compound & symmetry & system & method & result \\
\hline
Ga$_{3}$Al$_{3}$TeSe$_{2}$S$_{3}$ & P31m & (0001)-plane biaxial strain: +2%, cell clamped out of plane & r2SCAN+D3(BJ) & mean distance to the nearest neighbour 2.428 Å; shortest distance from Al to its first shell of neighbours 2.372 Å; longest distance from Al to its first shell of neighbours 2.472 Å \\
ordered In$_{0.25}$Ga$_{0.25}$Al$_{0.5}$N & R3m, no. 160 & -1.2% equibiaxial strain in (0001) & GGA-PBEsol & volume 11.7 Å³ per atom \\
TiZrSnC & P-6m2 & - & GGA-PBEsol & bulk modulus 142 GPa \\
Pb$_{2}$Ge$_{2}$STe$_{3}$ & R3m & +1.2% equibiaxial strain in (0001) & HSE & strain normal to the (0001) plane -1.302 % \\
Sr$_{2}$CN$_{2}$F$_{2}$ & P-3m1 & uniaxial strain ∥ [1-100]: +1% & WC & energy relative to the unstrained cell 0.340 meV/atom; uniaxial stress, positive in tension 0.698 GPa \\
Mn3FeRh2 & P4/mmm & - & SevenNet-0 (machine-learned potential) & bulk modulus 210 GPa \\
Ra$_{2}$SeF$_{2}$ & I4/mmm & - & r²SCAN & electron effective mass 0.27 electron masses \\
Sr$_{3}$Ca$_{2}$Bi$_{2}$O$_{2}$ (strontium calcium bismuth oxide) & P-4m2 & - & vdW-DF3-opt2 & volume 26.6 Å³ per atom \\